{"formula": "hexagonal Zr3NiPt2Al3", "sg": "P-62m, no. 189", "xc": "r2SCAN", "NN Ni–Al separation [Å]": 2.47, "NN Pt–Al separation [Å]": 2.73, "NN Zr–Pt separation [Å]": 2.80}
{"formula": "tetragonal EuCuTeF", "sg": "P4/nmm, no. 129", "xc": "r²SCAN shifted to the HSE06 gap", "refractive index perpendicular to the c axis at 589 nm": 2.85, "n (E ∥ c, λ = 589 nm)": 2.71}